First-principles data

| formula | space group | case | method | remark | result |
|---|---|---|---|---|---|
| Zn3Sb4O6F6 | I-43m | interchange of one Sb atom and one Zn atom, charge: 0 | DFT (r2SCAN) | - | ΔE for site exchange of a nearby atom pair 2.24 eV |
| rutile tin dioxide | P42/mnm | complex of F replacing O and an O vacancy defect | DFT (r2SCAN) | - | metastable trap level E_t − E_v (+2/+3) 1.12 eV; metastable trap level E_t − E_v (+1/+2) 0.96 eV |
| IrScSr2O6 | C2/m | (001) facet, top layer a half layer of Sc, then O | DFT (r2SCAN) | - | perpendicular relaxation of the outermost scandium atoms away from the slab's central plane -0.25 Å |
| CuAlTe2 | I-42d | Si on Al's site, in the growth that favours it most | r2SCAN+rVV10 with HSE06 band edges | - | defect formation enthalpy with the Fermi energy at midgap 1.09 eV |
| W7MoSe16 | P-6m2 | Re on W's site, site 3k at 0.83 0.17 0.5, in the growth that favours it most | r2SCAN+rVV10 with HSE06 band edges | - | defect formation enthalpy with the Fermi energy at midgap 0.77 eV |
| Ga2Ag2Se3S | C2 | H interstitial defect, in the growth environment that most promotes this defect | r2SCAN with HSE06 band edges | - | formation energy in the +1 charge state with the Fermi level at the valence band maximum 0.53 eV; formation energy in the -1 charge state with the Fermi level at the valence band maximum 3.34 eV |
| C15 Al2Gd | - | (100) facet, top layer 2 Al, then Gd | DFT (r2SCAN) | - | workfunction 4.12 eV |
| Ag2TeS3 | Cc | (010) surface, ending in S over Ag, from the bulk band edges | DFT (r2SCAN) | - | VBM depth below vacuum 6.07 eV |
| AgCuAl2Te4 | I-42m | N on Te's site, in the growth that favours it most | r2SCAN+rVV10 with HSE06 band edges | - | defect formation enthalpy with the Fermi energy at midgap 2.60 eV |
| bixbyite dysprosium oxide | - | Pm replacing Dy, Wyckoff position 24d at (0.28, 0, 0.25), chemical potential limit that minimizes the defect formation energy | r2SCAN with HSE06 band edges | - | defect formation enthalpy with the Fermi energy at midgap 0.01 eV |
| BiY2Sb | R-3m | (10-11) facet, top layer a half layer of Bi, then Y | r2SCAN+rVV10 | - | perpendicular relaxation of the outermost bismuth atoms away from the slab's central plane 0.11 Å |
| CaInF5 | C2/c | Ca on In's site | hybrid DFT (HSE06) | further charges may be stable | trap level E_t − E_v (-1/0) 1.43 eV; trap depth E_c − E_t (-1/0) 5.94 eV |
| Cr2GaCoO6 | R3 | (11-20) facet, top layer O, then 2 O, from the bulk band edges | hybrid DFT (HSE06) | - | VBM depth below vacuum 7.40 eV |
| Ti3WP6O24 | R3 | Ti vacancy defect, Wyck. 3a, frac. coords. 0 0 0.22 | r2SCAN with HSE06 band edges | further charges may be stable | PL band width W(300 K) for hole capture by the -2 state 0.55 eV |
| Ga2RhSc | Cmcm | (021) facet, top layer Sc, then Ga | DFT (r2SCAN) | - | E_surf 1.50 J m⁻² |
| beta-iron tetraphosphide | - | (131) facet, top layer P, then P and Fe, from the bulk band edges | hybrid DFT (HSE06) | - | VBM depth below vacuum 5.83 eV |